[r2SCAN+rVV10] tetragonal RuMgBaP in P4/nmm: per-atom electron population of the occupied Ba(5p) states = 6.0, occupied Ba 5p band center relative to the Fermi level = -14.08 eV, per-atom electron population of the occupied Ru(4d) states = 7.6, occupied Ru 4d band center relative to the Fermi level = -2.84 eV, per-atom electron population of the occupied P(3p) states = 3.8, occupied P 3p band center relative to the Fermi level = -4.25 eV
[DFT-r2SCAN] Ca2Pd4ZnGe3 in P-4m2: V/N = 19 Å^3/atom
[DFT-r2SCAN] tetragonal Ir3RuLa2Ge4 in P-4m2: spectral reflectance R(λ) at 450 nm = 45 %, spectral reflectance R(λ) at 550 nm = 50 %, spectral reflectance R(λ) at 633 nm = 50 %, spectral reflectance R(λ) at 650 nm = 51 %
[DFT-r2SCAN] tetragonal Rh6FeCr in P4/mmm: color coordinate L* = 89, a* (CIELAB colour) = 1, CIE b* = 1, C* = 1
[DFT-r2SCAN] ζ-Zn13Co: elastic shear modulus = 46.5 GPa, Young's modulus of elasticity = 121 GPa, transverse contraction ratio = 0.30, ρ = 7.81 g/cm^3, hydrostatic bulk modulus = 102 GPa, universal anisotropy index (5G_V/G_R + K_V/K_R − 6) = 0.84
[DFT-HSE06] trigonal Ta2AcRb3O8 in P-3m1: theoretical direct gap E_g^dir = 5.59 eV, theoretical band gap with SOC = 5.54 eV, theoretical direct band gap with SOC = 5.56 eV
[DFT-r2SCAN] cubic InRhRuSc in F-43m: absorptive part of the interband relative permittivity at 3 eV = 16, absorptive part of the interband relative permittivity at 5 eV = 8.1
[DFT-r2SCAN] monoclinic SnPd4Mn in C2/m: DOS(E_F) (with SOC) = 0.34 per eV per atom
[DFT-r2SCAN] KAm2NbO6 in C2/m: energy above hull (E_hull) = 0.0 meV per atom, cohesive energy per atom = 5.91 eV per atom, ρ = 7.96 g/cm^3, energy of formation including the spin-orbit interaction = -3.048 eV per atom
[DFT-r2SCAN] tetragonal Au3Cu12Pd in P4/mmm: nearest-neighbour Cu–Cu distance = 2.59 Å, shortest Pd–Cu bond length = 2.59 Å, shortest Cu–Au bond length = 2.64 Å
[DFT-r2SCAN] orthorhombic InZnPdIr in Pmmm: color coordinate L* = 78, a* (CIELAB colour) = 0.00, CIE b* = 5, C* = 5
[r2SCAN+U] CaTiVO5 in C2/c: electric field gradient V_zz at Ca = 5.02 ×10²¹ V/m², calcium electric field gradient (EFG) asymmetry parameter = 0.23, modulus of the calcium nuclear quadrupole coupling e²Qq/h = 4.95 MHz, Ca NQR frequency ν_NQR (highest line) = 1.06 MHz, electric field gradient V_zz at Ti = -7.26 ×10²¹ V/m², titanium electric field gradient (EFG) asymmetry parameter = 0.18
[DFT-HSE06] monoclinic Ag4Rb2S3 in C2/m: theoretical direct gap E_g^dir = 0.94 eV, theoretical band gap with SOC = 0.93 eV
[DFT-HSE06] tetragonal ZnPt2Fe in I4/mmm: theoretical band-gap energy = 0.0 eV
[r2SCAN+rVV10] monoclinic BiAgGe2Se6 in C2/c: valence-band hole effective mass at an angle of 5° to a = 0.35 m_0, m_h* (∥ b) = 0.88 m_0, hole effective mass at 5° from the c* axis = 0.99 m_0
[r2SCAN+rVV10] rhombohedral YLa3K4S8 in R-3m: CBM effective mass = 0.74 m_0
[DFT-r2SCAN] rhombohedral Al5Cu12Y2 in R-3m: V/N = 14 Å^3/atom
[DFT-r2SCAN] tetragonal Al2PtRh in P4/mmm: absorptive part of the interband relative permittivity at 0.5 eV = 33, absorptive part of the interband relative permittivity at 0.75 eV = 38, absorptive part of the interband relative permittivity at 1 eV = 19, absorptive part of the interband relative permittivity at 1.25 eV = 11, absorptive part of the interband relative permittivity at 1.5 eV = 10, absorptive part of the interband relative permittivity at 2 eV = 8.6
[DFT-r2SCAN] tetragonal CuPt2Nb in P4/mmm: per-atom electron population of the occupied Nb(4d) states = 4.1, occupied Nb 4d band center relative to the Fermi level = -2.80 eV, per-atom electron population of the occupied Pt(5d) states = 8.9, occupied Pt 5d band center relative to the Fermi level = -3.73 eV, per-atom electron population of the occupied Cu(3d) states = 9.7, occupied Cu 3d band center relative to the Fermi level = -2.26 eV
[DFT-HSE06] monoclinic Gd2Si4CN6 in P21/c: theoretical direct gap E_g^dir = 4.29 eV
[DFT-r2SCAN] tetragonal Mn2WTi3 in P4/mmm: average Ti Bader charge = 1.07 e, average W Bader charge = -1.49 e, average Mn Bader charge = -0.85 e
[DFT-r2SCAN] Sr(NO2)2·H2O in P21: per-atom electron population of the occupied N(2p) states = 2.5, normalized first moment of the occupied N 2p projected density of states about the VBM = -6.05 eV, per-atom electron population of the occupied H(1s) states = 0.4, normalized first moment of the occupied H 1s projected density of states about the VBM = -7.32 eV, per-atom electron population of the occupied O(2p) states = 4.6, normalized first moment of the occupied O 2p projected density of states about the VBM = -4.06 eV
[r2SCAN+rVV10] monoclinic UTlNaS3 in P21/m: magnetic polarization J = 0.15 T, spin polarization at the Fermi level = 100 %
[DFT-r2SCAN] rhombohedral Pt6NiBa2P in R-3m: per-atom electron population of the occupied P(3p) states = 3.7, occupied P 3p band center relative to the Fermi level = -5.32 eV